DFT results

We ran HISS on N-vacancy defect near the interface between Al2O3 and Al0.25Ga0.75N(0001) (Ga-face (0001) Al0.25Ga0.75N against Al2O3, interface 1, 1.5 Å into the Al0.25Ga0.75N, local environment 1 Al + 3 Ga) (remark: one site in one model; the defect moves or rebonds away from this site; not converged with the cell's size; the same calculation in HSE06 missed its lab check) and found that its thermodynamic charge-state transition energy (+3/+1) from the valence band top of Al0.25Ga0.75N is 2.09 eV.
When a dangling bond on an N atom bonded to two Al and one Ga, near Si3N4/polar-Al0.25Ga0.75N interfaces (depth 1.0 Å in the Al0.25Ga0.75N, N-polar (000-1) face against Si3N4, interface 2) is calculated with HISS (remark: one site in one model; the same calculation in HSE06 failed its lab check on Si and SiC), the thermodynamic charge-state transition energy (0/-1) from the valence band top of Al0.25Ga0.75N is 1.90 eV.
When a Ga dangling bond back-bonded to three N atoms near the interface of SiO2 on the polar faces of Al0.25Ga0.75N (depth 0.5 Å in Al0.25Ga0.75N from interface 1 between metal-polar (0001) Al0.25Ga0.75N and SiO2) is calculated with DFT (r2SCAN) (remark: one site in one model; one charge is only metastable; the same calculation in HSE06 failed its lab check on Si and SiC), the thermodynamic charge-state transition energy (0/-1) from the valence band top of Al0.25Ga0.75N is 3.05 eV.